| crystal | space group | case | theory | B0 [GPa] |
|---|---|---|---|---|
| Y3PtLi2 | P-3m1 | - | SevenNet-0 (machine-learned potential) | 52 |
| Sr3TiSnO7 | I4mm | - | rigid-ion Morse (force field) | 129 |
| Fe3B | I-42m | - | PET-OMat-S (machine-learned potential) | 163 |
| SrPtCuZn | R3m | - | PET-OMat-S (machine-learned potential) | 52 |
| PdNiSn4 | P4/mmm | - | SevenNet-l3i5 (machine-learned potential) | 74 |
| 2H-LiTaSe2 | - | - | GGA-PBEsol | 76 |
| Hf2MoCd | P4/mmm | on the lattice of Hf2MoIn | MACE-MPA-0 (machine-learned potential) | 129 |
| Mn4FeNi3 | Pmmm | - | SevenNet-0 (machine-learned potential) | 140 |